Simulation summary

r²SCAN run on Al₁₀PtBa₃O₂₀ (C2/m) finished: elastic constant (C11) = 197 GPa, elastic constant (C12) = 84.7 GPa, elastic constant (C13) = 83.4 GPa, elastic constant (C22) = 224 GPa, elastic constant (C23) = 99.7 GPa, elastic constant (C33) = 242 GPa
r2SCAN+rVV10 run on ordered SrTe₀.₅S₀.₅ (P6₃/mmc) finished: electron density of states mass = 1.1 m_e, effective density of conduction states at 300 K = 3e+19 per cm³, distance to the next conduction band = 0.43 eV, hole mass = 0.81 m_e, hole density of states mass = 1.3 m_e, effective density of valence states at 300 K = 3.6e+19 per cm³